Calculations on Sc on a lattice site (Sc(Si)) in diamond cubic Si (charge 0, spin 1/2, about Cs symmetry, nucleus: Sc with 4 Si at 2.61 to 2.67 Å, part of the defect, 2.67 Å from the atom with the most spin) with r2SCAN on HSE06 geometries (remark: transition-metal guests' couplings missed their lab check; sensitive to the k-mesh; rough, as it's sensitive to the k-mesh) yield an isotropic ⁴⁵Sc hyperfine coupling constant A_iso of 69.2 MHz and an axial anisotropic part b of the scandium-45 hyperfine tensor (A∥ = a + 2b) of 20.9 MHz.
With DD-PBE0 on HSE06 geometries, we obtain for Sc substituting for Si (Sc(Si)) in α-quartz SiO2 (charge +1, spin 1, about C1 symmetry, nucleus: Sc with 5 O at 1.85 to 2.32 Å, part of the defect, 3.27 Å from the atom with the most spin) (remark: transition-metal guests' couplings missed their lab check; a lower, rearranged state exists) an isotropic ⁴⁵Sc hyperfine coupling constant A_iso of -9.29 MHz and an axial anisotropic part b of the scandium-45 hyperfine tensor (A∥ = a + 2b) of -0.28 MHz.